Simulation summary

Formula & Symmetry & Method & Result \\
\hline
BiNbO4 & I41/a & r²SCAN & main component Vzz of the EFG tensor at Bi -0.35 ×10²¹ V/m²; Bi-site field-gradient asymmetry parameter 0.00; magnitude of the Bi quadrupole coupling constant 3.55 MHz; highest Bi NQR frequency 0.592 MHz; main component Vzz of the EFG tensor at Nb 7.92 ×10²¹ V/m²; Nb-site field-gradient asymmetry parameter 0.00 \\
SrMnAsF & P4/nmm & r²SCAN & main component Vzz of the EFG tensor at F 0.50 ×10²¹ V/m²; F-site field-gradient asymmetry parameter 0.00 \\